Calculated properties

Randomly distributed substitutional B on N sites in HfN (Fm-3m) (2.9 per 100 lattice sites, or 6% of the N sites, atoms at rest, averaged over directions) was studied in LDA + Kubo-Greenwood on PBEsol geometries (remark: not checked against measurements), where its ρ0 equals 4.8 μΩ-cm and its ρ_res/c (c = defect concentration) equals 1.7 μΩ cm per % of sites. A random distribution of aluminum vacancies in Al3Sc (Pm-3m) (12.0 per 100 lattice sites, or 16% of the Al sites, atoms at rest, averaged over directions) was studied in r2SCAN + Kubo-Greenwood on PBEsol geometries (remark: not checked against measurements), where its ρ0 equals 116 μΩ-cm and its ρ_res/c (c = defect concentration) equals 9.7 μΩ cm per % of sites.